formula; case; theory; remark; result
short-circuited TiN(111)/ZrO2(001)/TiN(111) capacitor with a polar Pca2_1 film and Ti-terminated electrodes; 8 cation planes thick, rock-salt TiN strained to fit the film, abrupt single-domain model, polarization counted from cubic fluorite, with 1/2 O removed and 1/2 F added for each outermost cation at its top interface, polarized away from the top interface; RPBE on r²SCAN+rVV10 geometries; "not checked against measurements; includes any change in the interface's reconstruction"; energy change from the stoichiometric interface (relative to O2 and F2 at 0 K, uncorrected) 0.84 eV per O replaced
polar o-phase (Pca21) Hf0.5Zr0.5O2 (001) layer between two grounded Si-terminated CoSi2 (001) contacts; 8 cation planes thick, ordered alloy, fluorite-type CoSi2 strained to fit the film, abrupt single-domain model, polarization counted from cubic fluorite, with 1/2 O removed and 1/2 F added for each outermost cation at its top interface, polarized toward the top interface; r²SCAN+rVV10; "not checked against measurements; the electrode is strained by up to 5.1%; includes any change in the interface's reconstruction"; energy change from the stoichiometric interface (relative to O2 and F2 at 0 K, uncorrected) 0.23 eV per O replaced
short-circuited IrO2(100)/Hf0.5Zr0.5O2(001)/IrO2(100) capacitor with a polar Pca2_1 film and O-terminated electrodes; 8 cation planes thick, ordered alloy, rutile IrO2 strained to fit the film, abrupt single-domain model, polarization counted from cubic fluorite, with 1/2 O removed and 1/2 F added for each outermost cation at its top interface, polarized away from the top interface; spin-polarized r²SCAN+rVV10 on geometries relaxed without spin; "not checked against measurements; the reference film became distorted at an interface; includes any change in the interface's reconstruction"; energy change from the stoichiometric interface (relative to O2 and F2 at 0 K, uncorrected) -1.49 eV per O replaced
short-circuited RuO2(100)/Hf0.5Zr0.5O2(001)/RuO2(100) capacitor with a polar Pca2_1 film and O-terminated electrodes; 8 cation planes thick, ordered alloy, rutile RuO2 strained to fit the film, abrupt single-domain model, polarization counted from cubic fluorite, with 1/2 O removed and 1/2 N added for each outermost cation at its top interface, polarized away from the top interface; PBEsol with a finer k-mesh on r²SCAN+rVV10 geometries; "not checked against measurements; an electrode reconstructed; an energy is sensitive to spin; the reference film became distorted at an interface; includes any change in the interface's reconstruction"; energy change from the stoichiometric interface (relative to O2 and N2 at 0 K, uncorrected) 2.47 eV per O replaced